First-principles data

Formula, Case, Method, Remark, Result
reaction H2* → 2 H* on Si-terminated PtSi(011) (axes b < a < c) precovered with 5.1 CH3 per nm², 1.58 nm² cell, r2SCAN+rVV10//rev-vdW-DF2, the same calculation in rev-vdW-DF2 missed its lab check on clean surfaces' barriers, "activation barrier from the adsorbed reactant 0.71 eV; reverse activation barrier from the separately adsorbed products 0.70 eV; energy of the transition state relative to the gas-phase reactant 0.68 eV; energy of the transition state less that on the clean surface, both relative to the gas 0.41 eV"
"Cu(acac)2(ads) → Cu(acac)(ads) + acac(ads) on C2H5-precovered θ-CuAl2(001), Al termination (2.7 C2H5/nm²)", "1.83 nm² cell, acac: acetylacetonate", RPBE//rev-vdW-DF2, the surface itself rearranges; it may split as it lands; the saddle has no imaginary mode on a rigid slab; an earlier saddle may be higher, activation barrier from the adsorbed reactant 0.24 eV
the reaction CO* → C* + O* on Ir(211) precovered with 9.1 CO per nm², 1.09 nm² cell, rev-vdW-DF2, this method missed its lab check on clean surfaces' barriers, "activation barrier from the adsorbed reactant 2.70 eV; reverse activation barrier from the separately adsorbed products 1.08 eV; energy of the transition state relative to the gas-phase reactant 1.07 eV; energy of the transition state less that on the clean surface, both relative to the gas 1.46 eV"
the reaction Ru(EtCp)2* → Ru(cyclo[C(CHCH3)CHCHCHCH])(EtCp)* + H* on Ru(0001) precovered with 3.8 CO per nm², 1.59 nm² cell, rev-vdW-DF2, this method missed its lab check on clean surfaces' barriers, "activation barrier from the adsorbed reactant 0.44 eV; energy of the transition state less that on the clean surface, both relative to the gas -0.29 eV"
SiICH2CHCH2* → SiCH2CHCH2* + I* on the Ni/Si-terminated NiSi(010) surface (lattice parameters b < a < c), -, optB88-vdW//rev-vdW-DF2, the same calculation in rev-vdW-DF2 missed its lab check, activation barrier from the adsorbed reactant 0.13 eV
the reaction CH3OH* → CH2OH* + H* on Rh(211) precovered with 1.7 (MeCp) per nm², 1.78 nm² cell, RPBE//rev-vdW-DF2, the layer has a lower arrangement that the search missed, activation barrier from the adsorbed reactant 0.72 eV; reverse activation barrier from the separately adsorbed products 0.83 eV
SiH(CH3)3* dissociation into SiH(CH3)2* and CH3* on Mo(110) with 2.9 preadsorbed (CH3)3CN per nm², 1.75 nm² cell, r2SCAN+rVV10//rev-vdW-DF2, "the same calculation in rev-vdW-DF2 missed its lab check on clean surfaces' barriers; only an estimate, as no saddle converged", activation barrier from the adsorbed reactant 0.78 eV; energy of the transition state relative to the gas-phase reactant 0.36 eV
reaction MoHCp2* → MoCp2* + H* on Si-terminated Mo5Si3(110), -, RPBE//rev-vdW-DF2, -, activation barrier from the adsorbed reactant 0.62 eV
reaction AlH2(Cp)* → AlH(Cp)* + H* on Al-terminated NiAl(100), -, RPBE//rev-vdW-DF2, "an adsorbate's ring lies on the surface, and has nearly left its metal", activation barrier from the adsorbed reactant 0.68 eV
"AlI4* → AlI3* + I*, Al/Cu-terminated η2-CuAl(001), axes b < c < a", -, rev-vdW-DF2, this method missed its lab check, activation barrier from the adsorbed reactant 0.03 eV
SiH2Cl2* → SiHCl2* + H* on Si-terminated C54-TiSi2(111) with preadsorbed C6H6 at 1.7 nm⁻², 1.82 nm² cell, r2SCAN+rVV10//rev-vdW-DF2, the same calculation in rev-vdW-DF2 missed its lab check on clean surfaces' barriers; it may split as it lands, activation barrier from the adsorbed reactant 0.11 eV
Al(C2H5)3* → Al(C2H5)2* + C2H5* step on a mixed Al/Rh-terminated RhAl(110) slab carrying 3.0 co-adsorbed PF3 per nm², 1.01 nm² cell, RPBE//rev-vdW-DF2, "a bond is so stretched that an adsorbate may be little more than its pieces; the layer rearranges into a higher form than its reference, and a lower one may exist; an adsorbed state may be short-lived; it may split as it lands; the reactant is unbound in this method, so this means little", activation barrier from the adsorbed reactant 0.28 eV